Calculated properties

HfTi₂NbC₄ (P2/m) by DFT (r2SCAN) => ⟨ε2^inter⟩ (800–2500 nm) 7.8
Ca₃PtSn₃Bi₂ (P6̄2m) by r²SCAN+rVV10 => ⟨ε2^inter⟩ (800–2500 nm) 27